Simulation summary

indium gallium zinc oxide (ZnInGaO$_4$) [No. 160], Co$_{In}$ defect, ordered model, q = +1, 1 unpaired electron(s), no phonon–free-carrier scattering, 1×10²⁰ cm⁻³ defects, direction-averaged by HSE06 (partly with r²SCAN force constants) + T-matrix and Boltzmann transport (remark: the same calculation in r2SCAN missed its lab check on dopants that give free carriers; the defect's scattering is probably a little low; leaves out scattering by the defect's spin or reorientation; the change in the bonds probably reaches beyond the atoms calculated; the real, disordered material conducts heat much less well) => lattice thermal conductivity at 300 K (with only the defect's force-constant change) 22.3 W/(m K)
copper (Cu) [No. 225], beryllium impurity atoms dissolved by optB86b-vdW on r²SCAN geometries (remark: the same calculation in r2SCAN missed its lab check on differences between solutes) => equilibrium activation energy of diffusion by vacancies, from its most stable site 1.68 eV